Simulation summary

[DFT-r2SCAN] CdScIO6 (P-31c): conduction-band effective mass parallel to the ab plane = 0.44 mₑ, electron effective mass m_e* along the c direction = 0.50 mₑ
[DFT-r2SCAN] Y5O4(SeO3)2Cl3 (C2/m): CBM effective mass = 1.80 mₑ
[DFT-HSE06] Cu3Fe4AmO12 (Im-3): theoretical bandgap energy = 1.20 eV
[DFT-r2SCAN] Y3Zn3Al2 (Cmcm): single-crystal elastic constant C11 = 123 GPa, single-crystal elastic constant C12 = 69.5 GPa, single-crystal elastic constant C13 = 34.2 GPa, single-crystal elastic constant C22 = 97.7 GPa, single-crystal elastic constant C23 = 51.5 GPa, single-crystal elastic constant C33 = 129 GPa
[DFT-r2SCAN] TaRu5 (P-62m): CIELAB lightness L* = 87, redness (a*) = 0.00, CIE b* = 2, CIELAB chroma C* = 2
[r2SCAN shifted to the HSE06 gap] Rb3Al2(PO4)3 (Cmc21): direct absorption edge (α = 1 μm⁻¹) = 7.30 eV, theoretical offset of the absorption onset above the band gap = 1.03 eV, direct absorption edge (α = 10 μm⁻¹) = 8.83 eV, direct contribution to the absorption coefficient at 589 nm = 0.00 per μm, ideal solar cell efficiency for a 0.5 μm thick absorber with direct absorption only = 0.0 %
[DFT-r2SCAN] HfIr2Al3 (Pmc21) (remark: metallic, and in good metals electrons carry most of the heat): K/G = 2.23, P-wave velocity V_P = 5.03 km s⁻¹, shear-wave speed c_s = 2.66 km s⁻¹, average acoustic velocity = 2.98 km s⁻¹, T_D = 354 K, amorphous limit of the lattice thermal conductivity = 0.92 W/mK
[DFT-r2SCAN] Sr2Cu3AuSn4 (P-4m2): spectral extent of optical hyperbolicity = 0.00 eV, interband ε_2 averaged over 800–2500 nm = 27